When PdPtBi2 (P-3m1) is calculated with DFT-r2SCAN, the Bi quadrupolar coupling magnitude is 36.6 MHz and the highest-frequency Bi NQR line is 6.10 MHz.

We ran r2SCAN+rVV10 on Rb6InAs3 (P21/m) and found that its V/N is 35 Å3/atom.

When TiPdGe (P-62m) is calculated with DFT-r2SCAN, the density of electronic states at εF is 0.36 per eV per atom.

When Zr6Au5In (Immm) is calculated with DFT-r2SCAN, the density of states at the Fermi energy including spin-orbit interaction is 0.77 per eV per atom.

When MgAgSn2 (P4/mmm) is calculated with DFT-r2SCAN, the principal EFG component Vzz at the Mg site is -0.13 ×10²¹ V/m², the EFG asymmetry parameter η at the Mg site is 0.00, the Mg quadrupolar coupling magnitude is 0.623 MHz, the highest-frequency Mg NQR line is 0.187 MHz, the principal EFG component Vzz at the Ag site is -0.86 ×10²¹ V/m² and the EFG asymmetry parameter η at the Ag site is 0.00.

When RbTlSe (P3m1) is calculated with r2SCAN+rVV10, the enthalpy of formation is -0.8 eV/atom.

We ran DFT-r2SCAN on UNiAl (P-62m) and found that its density of electronic states at εF is 0.52 per eV per atom.

When CaMgCu2Ga2 (P-3m1) is calculated with DFT-r2SCAN, the bulk modulus B0 is 68 GPa.

When Y5Re2O12 (C2/m) is calculated with DFT-r2SCAN, the magnetic polarization J is 0.047 T.

When Y3NbO7 (P-1) is calculated with DFT-r2SCAN, the energy above the hull (EAH) is 7 meV/atom, the cohesive energy per atom is 7.16 eV/atom and the density is 5.37 g/cm3.

When C17H11NO (Pc) is calculated with r2SCAN+rVV10, the shortest C–H bond length is 1.08 angstrom, the shortest C–N bond length is 1.16 angstrom, the nearest-neighbour C–C distance is 1.36 angstrom and the shortest C–O bond length is 1.36 angstrom.

When TlHg2Cl4 (P1) is calculated with r2SCAN+rVV10, the calculated lowest direct bandgap is 2.56 eV and the calculated energy gap including spin-orbit interaction is 2.38 eV.

When Sn2Si2O7 (P-1) is calculated with DFT-r2SCAN, the average atomic basin volume of tin from Bader analysis is 15.6 Å^3, the average atomic basin volume of silicon from Bader analysis is 2.8 Å^3 and the average atomic basin volume of oxygen from Bader analysis is 14.5 Å^3.

When Ni3(PO4)(P2O7) (P21/c) is calculated with r2SCAN+U, the magnetic moment per atom is 0.0 Bohr magnetons per atom.

When Ca2RhZn6 (P-3m1) is calculated with DFT-r2SCAN, the reflectance at a wavelength of 450 nm is 64 %, the reflectance at a wavelength of 550 nm is 67 %, the reflectance at a wavelength of 633 nm is 69 % and the reflectance at a wavelength of 650 nm is 70 %.

We ran DFT-r2SCAN on SrCaCuGa (Amm2) and found that its V/N is 28 Å3/atom.

We ran DFT-r2SCAN on UIrSi (Pnma) and found that its magnitude of the spin contribution to the uranium magnetic moment in the presence of SOC is 1.66 μB.

When BaSc2O4 (Cmcm) is calculated with DFT-r2SCAN, the average net Bader charge per Ba atom is 1.51 e, the average net Bader charge per Sc atom is 2.06 e and the average net Bader charge per O atom is -1.41 e.

We ran r2SCAN+rVV10 on Cs2SbCl7 (Fm-3m) and found that its me* (DOS) is 0.32 m0, its effective density of states for electrons at T = 300 K is 4.6e+18 per cm³, its energy separation between the two lowest conduction bands is 3.75 eV, its hole effective mass is 1.2 m0, its hole DOS mass mdh is 9.4 m0 and its 300 K effective density of valence-band states NV is 7.2e+20 per cm³.

We ran DFT-r2SCAN on LaCeMg2Hg4 (R-3m) and found that its V/N is 25 Å3/atom.

When MgHg3Se4 (I-42m) is calculated with r2SCAN+rVV10, the bulk modulus B0 is 52 GPa.

We ran DFT-HSE06 on ScCo3 (P63/mmc) and found that its calculated electronic band gap is 0.0 eV.

When Y2Pt4InGe3 (P-4m2) is calculated with DFT-r2SCAN, the average atomic basin volume of yttrium from Bader analysis is 15.6 Å^3, the average atomic basin volume of platinum from Bader analysis is 23.4 Å^3, the average atomic basin volume of indium from Bader analysis is 17.2 Å^3 and the average atomic basin volume of germanium from Bader analysis is 16.0 Å^3.

We ran DFT-r2SCAN on Y3GeN2 (P63/mmc) (remark: metallic, and in good metals electrons carry most of the heat) and found that its bulk/shear modulus ratio is 1.52, its compressional wave velocity is 6.38 km s⁻¹, its transverse elastic wave velocity vt is 3.78 km s⁻¹, its Debye sound velocity vD is 4.19 km s⁻¹, its Debye temperature θD is 479 K and its minimum lattice thermal conductivity κ_min is 1.1 W m⁻¹ K⁻¹.